DFT results

The reaction As-As + HF → As-F + H-As of one molecule with one As-As bond in amorphous As2Se3 (at one 2.57 Å bond picked for a low transition state, with the attacked As bonded to 2 Se and 1 As, and the leaving As to 2 Se and 1 As at angles of 93° and 104° to the bond, in the product) was studied in r²SCAN+rVV10 (remark: a learned potential made the glass), where its atoms-in-molecules (AIM) charge on the As undergoing attack equals 1.00 e, its net Bader charge on the departing As equals 0.61 e, its partial charge (Bader) on the molecule's F equals -0.72 e and its net atomic charge of the transferred H from Bader analysis equals -0.22 e.